Formula, Space group, Method, Result
Ba2MgZrSe5, Cmc2_1, r2SCAN+rVV10, occupation n_5p per Ba atom 6.0; occupied Ba 5p band centre relative to the VBM -12.24 eV; occupation n_4d per Zr atom 2.6; occupation n_4p per Se atom 5.1; occupied Se 4p band centre relative to the VBM -1.77 eV
LaMnInTe3, Pnma, r2SCAN+rVV10, "m*h,b 1.0 m₀; mh* (∥ a) 2.3 m₀; hole effective mass along [001] 2.5 m₀"